| Compound | Symmetry | Case | Method | Result |
|---|---|---|---|---|
| CoNi5 | P4/mmm | +1.5% biaxial strain in the (001) plane, other dimensions held | PBEsol | mean distance to the nearest neighbour 2.462 Å; shortest distance from Co to its first shell of neighbours 2.462 Å; longest distance from Co to its first shell of neighbours 2.479 Å |
| cubic MoPtPdCu | F-43m, #216 | in the CoPtPdCu lattice | PBEsol | mean distance to the nearest neighbour 2.569 Å; mean distance from the Mo site to its 8 nearest neighbours 2.569 Å |
| monoclinic Bi2S3O10 | C2/c, #15 | in the Bi2Se3O10 lattice | r2SCAN | mean distance to the nearest neighbour 1.613 Å; mean distance from the S site to its first shell of neighbours 1.525 Å |
| Ti4Ni4GeSi3 | Pm | +1% uniaxial strain along [100], other dimensions held | PBEsol | mean distance to the nearest neighbour 2.392 Å; shortest distance from Ti to its first shell of neighbours 2.571 Å; longest distance from Ti to its first shell of neighbours 3.269 Å |
| Nb5Ru | P4/mmm | +2% biaxial strain in the (001) plane, other dimensions held | r2SCAN | mean distance to the nearest neighbour 2.841 Å; shortest distance from Ru to its first shell of neighbours 2.815 Å; longest distance from Ru to its first shell of neighbours 2.815 Å |
| rhombohedral Sn3PtS7Te | R3m, #160 | uniaxial strain ∥ [0001]: +3%, transverse dimensions constant | HSE06 | mean distance to the nearest neighbour 2.502 Å; shortest distance from Sn to its first shell of neighbours 2.578 Å; longest distance from Sn to its first shell of neighbours 2.862 Å |
| Ba4MgAgSn4 | Cm | +2.25% shear strain between [100] and [010] | r2SCAN | mean distance to the nearest neighbour 3.200 Å; shortest distance from Ba to its first shell of neighbours 3.508 Å; longest distance from Ba to its first shell of neighbours 4.729 Å |
| orthorhombic GdY2Ag3In3 | Amm2, #38 | (001) biaxial strain, ε∥ = +1%, ε⊥ = 0 | PBEsol | mean distance to the nearest neighbour 2.930 Å; shortest distance from In to its first shell of neighbours 2.822 Å; longest distance from In to its first shell of neighbours 3.470 Å |
| tetragonal Sc2Cu9Ga | P4/mmm, #123 | in the Sc2Co9Ga lattice | r2SCAN | mean distance to the nearest neighbour 2.554 Å; mean distance from the Cu site to its 12 nearest neighbours 2.598 Å |
| W2Co3Ni3 | R32 | +2.25% biaxial strain in the (0001) plane, other dimensions held | r2SCAN | mean distance to the nearest neighbour 2.387 Å; shortest distance from Co to its first shell of neighbours 2.334 Å; longest distance from Co to its first shell of neighbours 2.579 Å |
| W2TiTa2C5 | R3m | on the lattice of Cr2TiTa2C5 | PBEsol | mean distance to the nearest neighbour 2.130 Å; mean distance from the W site to its 6 nearest neighbours 2.131 Å |
| TaNbN | Cm | +1.5% biaxial strain in the (001) plane, other dimensions held | r2SCAN | mean distance to the nearest neighbour 2.172 Å; shortest distance from Ta to its first shell of neighbours 2.159 Å; longest distance from Ta to its first shell of neighbours 2.181 Å |
| monoclinic AlGaTeSSe | Pc, #7 | +1.12% shear, axes [100] and [010] | r2SCAN | mean distance to the nearest neighbour 2.380 Å; shortest distance from Al to its first shell of neighbours 2.271 Å; longest distance from Al to its first shell of neighbours 2.669 Å |
| tetragonal NaGaTe2 | P-4m2, #115 | (001) biaxial strain, ε∥ = +1%, ε⊥ = 0 | HSE06 | mean distance to the nearest neighbour 2.766 Å; shortest distance from Te to its first shell of neighbours 2.662 Å; longest distance from Te to its first shell of neighbours 2.662 Å |
| monoclinic In4HgSe3 | P2/c, #13 | in the In4HgTe3 lattice | r2SCAN | mean distance to the nearest neighbour 2.960 Å; mean distance from the Se site to its 6 nearest neighbours 3.080 Å |
| ZnGaAsS | R3m | +1.6% biaxial strain in the (0001) plane, other dimensions held | HSE06 | mean distance to the nearest neighbour 2.403 Å; shortest distance from As to its first shell of neighbours 2.446 Å; longest distance from As to its first shell of neighbours 2.462 Å |
| rhombohedral RbZn4P3 | R-3m, #166 | in the KZn4P3 lattice | PBEsol | mean distance to the nearest neighbour 2.471 Å; mean distance from the Rb site to its 18 nearest neighbours 3.643 Å |
| orthorhombic YbI2 | Pnnm, #58 | +1.8% shear, axes [001] and [100] | HSE06 | mean distance to the nearest neighbour 3.106 Å; shortest distance from I to its first shell of neighbours 3.106 Å; longest distance from I to its first shell of neighbours 3.150 Å |
| orthorhombic CoNiSi2 | Pmn21, #31 | +3.6% shear, axes [010] and [001] | r2SCAN | mean distance to the nearest neighbour 2.253 Å; shortest distance from Co to its first shell of neighbours 2.208 Å; longest distance from Co to its first shell of neighbours 2.385 Å |
| monoclinic GaAl3N2As2 | Cm, #8 | (010) biaxial strain, ε∥ = -1.5%, ε⊥ = 0 | r2SCAN | mean distance to the nearest neighbour 2.058 Å; shortest distance from N to its first shell of neighbours 1.949 Å; longest distance from N to its first shell of neighbours 2.024 Å |
| HfNb3In2 | P1 | -3% biaxial strain in the (001) plane, other dimensions held | r2SCAN | mean distance to the nearest neighbour 2.833 Å; shortest distance from Hf to its first shell of neighbours 2.849 Å; longest distance from Hf to its first shell of neighbours 3.554 Å |
| MnIrPt6 | I4/mmm | +2.4% biaxial strain in the (001) plane, other dimensions held | r2SCAN | mean distance to the nearest neighbour 2.801 Å; shortest distance from Pt to its first shell of neighbours 2.801 Å; longest distance from Pt to its first shell of neighbours 2.837 Å |
| CdTiN2 | P3m1 | on the lattice of ZnTiN2 | r2SCAN | mean distance to the nearest neighbour 1.995 Å; mean distance from the Cd site to its 4 nearest neighbours 2.130 Å |
| monoclinic Ni10HgAu | C2/m, #12 | +6.75% shear, axes [010] and [100] | PBEsol | mean distance to the nearest neighbour 2.435 Å; shortest distance from Au to its first shell of neighbours 2.467 Å; longest distance from Au to its first shell of neighbours 2.639 Å |
| orthorhombic WTiIr2O8 | Cmm2, #35 | (100) biaxial strain, ε∥ = +1%, ε⊥ = 0 | r2SCAN | mean distance to the nearest neighbour 1.937 Å; shortest distance from O to its first shell of neighbours 1.870 Å; longest distance from O to its first shell of neighbours 2.120 Å |
| tetragonal MgScAlTe4 | I-4, #82 | uniaxial strain ∥ [110]: +1%, transverse dimensions constant | HSE06 | mean distance to the nearest neighbour 2.684 Å; shortest distance from Sc to its first shell of neighbours 2.801 Å; longest distance from Sc to its first shell of neighbours 2.805 Å |
| hexagonal LaCeCu2Ge2 | P-6m2, #187 | in the LaCeCu2Si2 lattice | PBEsol | mean distance to the nearest neighbour 2.632 Å; mean distance from the Ge site to its 3 nearest neighbours 2.400 Å |
| hexagonal La2O3 | - | +3% shear, axes [1-100] and [0001] | HSE06 | mean distance to the nearest neighbour 2.426 Å; shortest distance from O to its first shell of neighbours 2.358 Å; longest distance from O to its first shell of neighbours 2.784 Å |
| hexagonal La3CuSnSe7 | P63, #173 | (0001) biaxial strain, ε∥ = +2%, ε⊥ = 0 | r2SCAN | mean distance to the nearest neighbour 2.603 Å; shortest distance from Cu to its first shell of neighbours 2.387 Å; longest distance from Cu to its first shell of neighbours 2.387 Å |
| orthorhombic WO3 | Pbcn, #60 | (001) biaxial strain, ε∥ = -3%, ε⊥ = 0 | HSE06 | mean distance to the nearest neighbour 1.777 Å; shortest distance from W to its first shell of neighbours 1.765 Å; longest distance from W to its first shell of neighbours 2.081 Å |
| hexagonal KVSe2 | P63/mmc, #194 | in the KNbSe2 lattice | r2SCAN | mean distance to the nearest neighbour 2.757 Å; mean distance from the V site to its 6 nearest neighbours 2.580 Å |
| 4H-Ge | - | +1.5% shear, axes [0001] and [11-20] | r2SCAN | mean distance to the nearest neighbour 2.449 Å; shortest distance from Ge to its first shell of neighbours 2.449 Å; longest distance from Ge to its first shell of neighbours 2.474 Å |